First-principles data

- methylated amorphous SiO2 (a model of SiOCH), with 2.8 Si-CH3 and 1.4 OH per nm², carrying the product of O-H* + Ru(EtCp)2 → O-Ru(EtCp)* + EtCpH, reaction Ru(EtCp)* + H2 → RuH(EtCp)* + H* (with that H on an atom that held the fragment), 1.45 nm² cell, gas at 10 Pa: transition-state theory on ωB97M-V//r2SCAN+rVV10 (remark: not checked against measurements; one patch of a glass that a learned potential made; the precursor's own reaction is doubtful; the slab may have a lower form) Arrhenius activation energy for reaction from the adsorbed state (250 °C) 0.95 eV, common logarithm of the forward reaction rate coefficient (per second, from the adsorbed state) at 250 °C 4.0, log10 of the reverse rate constant in s⁻¹ at 250 °C 12.1, log10 of the one-way (forward) rate per site in s⁻¹ at 250 °C, with no reverse reaction -2.3